## H$_2$ adsorbate on a hydroxylated monoclinic ZrO$_2$($\bar{1}$11) surface with a bridging OH coverage of 4.5 per nm², intact molecule, surface coverage 0.75 nm^-2
r²SCAN+rVV10 results
net Bader charge on the adsorbate: 0.00 e
vacuum level shift on adsorption: -0.05 eV

## HCHO adsorbed on Si(100)-(2×1), with one H on each dimer atom, coverage 0.85 per nm², intact
r²SCAN+rVV10 results
remark: at best metastable, as a reacted form is lower in r2SCAN+rVV10
net Bader charge on the adsorbate: -0.04 e
vacuum level shift on adsorption: -0.44 eV

## SiClCH3 on the silicon-terminated PtSi(011) surface, Miller index referred to axes b < a < c
rev-vdW-DF2 results
net Bader charge on the adsorbate: 0.34 e
work function change on adsorption (one adsorbate per 1.58 nm²): -0.02 eV
highest harmonic wavenumber of the adsorbate: 3031 cm-1

## Cu(dmap)2 adsorbed on Al-terminated θ-CuAl2(001) precovered with 3.8 CH3 per nm², 1.83 nm² cell, dmap: 1-dimethylamino-2-propoxide
rev-vdW-DF2 results
remark: the surface itself rearranges; the layer rearranges into a higher form than its reference, and a lower one may exist; the search may have missed a lower arrangement of the layer
net Bader charge on the adsorbate: -2.34 e
work function change on adsorption: -1.34 eV
highest harmonic wavenumber of the adsorbate: 3055 cm-1

## SiF$_4$ adsorbed on silanol-terminated α-quartz SiO$_2$(0001), 9.7 geminal Si–OH nm⁻², intact molecule, surface coverage 0.70 nm^-2
r²SCAN+rVV10 results
net Bader charge on the adsorbate: -0.02 e
vacuum level shift on adsorption: 0.04 eV

## Al(CH3)3 adsorbed on Al/Ni-terminated NiAl(110) precovered with 1.2 iPr-amd per nm², 1.64 nm² cell, iPr-amd: N,N'-diisopropylacetamidinate
rev-vdW-DF2 results
net Bader charge on the adsorbate: -0.18 e
work function change on adsorption: 0.07 eV
highest harmonic wavenumber of the adsorbate: 3005 cm-1

## OH on Si$_{0.5}$Ge$_{0.5}$(100)-(2×1):H, one H on every dimer atom, intact molecule, surface coverage 0.82 nm^-2
r²SCAN+rVV10 results
remark: one random arrangement of the alloy; a bond of the surface opens
net Bader charge on the adsorbate: -0.85 e
vacuum level shift on adsorption: 0.18 eV
magnitude of the adsorbate's Hirshfeld spin moment: 0.00 μB

## MoBr adsorbate on a tetragonal MoSi$_2$(112) slab with Si termination and a pre-existing Si adlayer of 7.3 atoms/nm², surface cell area 1.24 nm²
rev-vdW-DF2 results
remark: the search may have missed a lower arrangement of the layer
net Bader charge on the adsorbate: -0.14 e
work function change on adsorption: 0.27 eV
highest harmonic wavenumber of the adsorbate: 269 cm-1

## Ta(CO)$_3$(ads) on nitrogen-terminated ε-TaN(10$\bar{1}$1)
rev-vdW-DF2 results
net Bader charge on the adsorbate: -1.22 e
work function change on adsorption (one adsorbate per 1.12 nm²): 0.52 eV
highest harmonic wavenumber of the adsorbate: 1972 cm-1

## CH$_3$CH$_2$CH on the Si-terminated C49-TiSi$_2$(021) surface (a < c < b)
rev-vdW-DF2 results
net Bader charge on the adsorbate: -1.02 e
work function change on adsorption (one adsorbate per 1.36 nm²): -0.14 eV
highest harmonic wavenumber of the adsorbate: 3000 cm-1

## SiH2(NEt2)2 adsorbed on amorphous InGaZnO4 with 6.9 OH per nm², coverage 0.43 per nm², intact
r²SCAN+rVV10 results
remark: one small patch, and a learned potential made the glass; the surface is metastable, as it has a lower form; at best metastable, as a reacted form is lower in r2SCAN+rVV10; a bond of the surface opens
net Bader charge on the adsorbate: 0.25 e
vacuum level shift on adsorption: -0.08 eV

## Hf(NMe2)4 adsorbed on hydroxylated monoclinic HfO2(-111), with 2.3 terminal OH, 2.3 bridging OH and 2.3 H2O per nm², intact molecule, surface coverage 0.76 nm^-2
r²SCAN+rVV10 results
remark: at best metastable, as a reacted form is lower in r2SCAN+rVV10; a bond of the surface opens
net Bader charge on the adsorbate: 0.06 e
vacuum level shift on adsorption: -0.27 eV

## In(NMe2)3 adsorbed on bare wurtzite ZnO(10-10), intact molecule, surface coverage 0.54 nm^-2
r²SCAN+rVV10 results
net Bader charge on the adsorbate: 0.23 e
vacuum level shift on adsorption: -0.93 eV

## GaCl$_3$ on clean Ir(111), intact molecule, surface coverage 0.98 nm^-2
r²SCAN+rVV10 results
remark: at best metastable, as a reacted form is lower in r2SCAN+rVV10
net Bader charge on the adsorbate: -0.20 e
work function change on adsorption: 0.38 eV

## atomic N adsorbed on β-Si3N4(0001) with 6.0 NH2 and 6.0 NH per nm², coverage 0.67 per nm²
r²SCAN+rVV10 results
remark: at best metastable, as a reacted form is lower in r2SCAN+rVV10; a bond of the surface opens
net Bader charge on the adsorbate: -0.95 e
vacuum level shift on adsorption: 0.39 eV
magnitude of the adsorbate's Hirshfeld spin moment: 0.53 μB

## C$_2$H$_6$/MgO(100), clean surface, intact molecule, surface coverage 0.71 nm^-2
r²SCAN+rVV10 results
net Bader charge on the adsorbate: -0.03 e
vacuum level shift on adsorption: -0.05 eV